DFT results

Calculations on orthorhombic ordered Si₀.₅Ge₀.₅ in #51 (-2.4% strain along [001], no Poisson relaxation) with GGA-PBE yield an E(ε) − E(0) of 5.210 meV per atom and a uniaxial stress σ (positive in tension) of -3.155 GPa. Calculations on orthorhombic ordered InP₀.₂₅As₀.₅Sb₀.₂₅ in #38 (+2.25% [001]/[100] shear strain) with SevenNet-0 (machine-learned potential) yield an E(ε) − E(0) of 0.805 meV per atom and a shear stress τ of 0.377 GPa. Calculations on MgHg3Zn4S8 in Pm (+0.75% uniaxial strain along [100]) with SevenNet-0 (machine-learned potential) yield an E(ε) − E(0) of 0.223 meV per atom and a uniaxial stress σ (positive in tension) of 0.416 GPa. With PBE+D3(BJ), we obtain for hexagonal PbHgSeTe in #186 ((0001) in-plane biaxial strain of +2.4%) an E(ε) − E(0) of 5.699 meV per atom and an avg. in-plane stress (+ = tension) of 0.965 GPa. Calculations on a sheet of Ge2PBr (+2.4% biaxial strain in its plane) with PET-OMAD-S (machine-learned potential) yield an E(ε) − E(0) of 5.469 meV per atom and a mean in-plane 2D stress (positive = tensile) of 1.679 N/m. With PET-MAD-S 1.6 (machine-learned potential), we obtain for monoclinic In₃Ga₃As₅Sb in #8 (+2.25% [010] uniaxial strain) an E(ε) − E(0) of 3.121 meV per atom and a uniaxial stress σ (positive in tension) of 1.714 GPa. Calculations on monoclinic Co₂PtNiSi₄ in #6 ((001) in-plane biaxial strain of -1.5%) with GFN1-xTB (tight binding) (remark: doubtful: it relaxed to a cell whose proportions differ from the given one's by over 8%) yield an E(ε) − E(0) of 3.025 meV per atom and an avg. in-plane stress (+ = tension) of -2.862 GPa. With DFT-LDA, we obtain for KMgSb in P4/nmm (-3% biaxial strain in the (001) plane) an E(ε) − E(0) of 10.57 meV per atom and an avg. in-plane stress (+ = tension) of -1.988 GPa.